AlCoMoNi [Pmmm]
functional: DFT (LDA)
calculated band gap: 0.00 eV

AlAsO4 [Cmmm]
functional: SevenNet-0 (machine-learned potential)
remark: without LO-TO splitting
highest optical phonon frequency at Γ: 839 cm⁻¹

Ta2NbC3 [P4/nmm]
functional: PET-OMat-S (machine-learned potential)
bulk elastic modulus: 306 GPa

SrCaGe2Se4 [P2/m], under biaxial strain of -1.2% in the (001) plane
functional: WC
elastic strain energy: 1.965 meV/atom
⟨σ∥⟩ (tension positive): -1.029 GPa

NbCu4 [I4/m]
functional: DFT-PBEsol
lowest ω_opt(Γ) (< 0 if imaginary): 132.6 cm⁻¹

WAuSe4 [P2/m], cell parameters taken from CrAuSe4
functional: HSE03
calculated band gap: 0.00 eV

Au2CuSbS4 [I-42m]
functional: PET-OMAD-S (machine-learned potential)
C44: 5.70 GPa
νH: 0.470
polycrystalline P-wave velocity: 3.441 km/s
S-wave velocity of the polycrystalline material: 0.817 km/s
Debye characteristic temperature from elastic data: 99.78 K

rutile VO2 [P42/mnm]
functional: HSEsol
calculated band gap: 0.00 eV
expt.: VO2 (phase not stated): optical gap = 0.6 eV (semiconducting low-temperature phase, approximate, gradual absorption edge, optical absorption)

Fe5Rh [C2/m]
functional: optB86b-vdW
remark: doubtful: it includes the strain energy of another functional's geometry
formation enthalpy: 0.01 eV per atom

SnPtS2Te2 [P3m1], under biaxial strain of +1% in the (0001) plane
functional: HSE06+D3(BJ)
electronic DOS in a window of about ±0.2 eV centered on the Fermi energy: 0.177 states/eV per atom

HgZn3Se4 [P-43m]
functional: EV93
signed birefringence (nε − nω): 0.000

Cu2ScAlS4 [I-42m]
functional: DFT-PBEsol
bulk elastic modulus: 85 GPa

MgCdTe2 [P-4m2]
functional: DFT (r2SCAN)
atomic volume: 34.5 Å³ per atom

NiAu3 [I4/mmm]
functional: DFT (r2SCAN)
ρ(300 K): 3.4 uOhm cm

Cs2PdH4 [P42/mnm], +2.4% uniaxial strain along [001]
functional: DFT-PBEsol
atomic volume: 23.6 Å³ per atom

calcium-intercalated graphite (CaC6)
functional: vdW-DF3-opt1
electronic DOS in a window of about ±0.2 eV centered on the Fermi energy: 0.206 states/eV per atom

Cs2K2Mg4SbAs3 [I4mm], -1.5% biaxial strain in the (001) plane
functional: DFT-PBEsol
elastic strain energy: 2.223 meV/atom
⟨σ∥⟩ (tension positive): -0.801 GPa

ScSO [Cmce]
functional: PET-MAD-S 1.6+D3(BJ) (machine-learned potential)
lowest ω_opt(Γ) (< 0 if imaginary): 104.7 cm⁻¹

InSnF5 [Immm], biaxially strained by +1.5% in the (001) plane, cell otherwise fixed
functional: AM05
elastic strain energy: 2.784 meV/atom
⟨σ∥⟩ (tension positive): 1.376 GPa

Al3B2As5 [Imm2]
functional: DFT-PBEsol
hole effective mass (harmonic mean over directions): 0.211 m_e
arithmetic mean of the Voigt and Reuss shear moduli: 56.08 GPa
aggregate Young's modulus Y (VRH): 139.3 GPa
νH: 0.242
Vickers hardness HV from an empirical formula: 8.469 GPa

In2NiCu [P4/mmm]
functional: r²SCAN+rVV10
atomic volume: 15.6 Å³ per atom

Na2BaSiTe4 [I-42m]
functional: HISS
calculated minimum direct band gap: 2.019 eV

Mg3HgS4 [P-43m]
functional: PBEsol+D4
remark: without LO-TO splitting
highest optical phonon frequency at Γ: 354 cm⁻¹

NbMoPd [P4/nmm], -1% biaxial strain in the (001) plane
functional: DFT-PBEsol
remark: without LO-TO splitting
highest optical phonon frequency at Γ: 270 cm⁻¹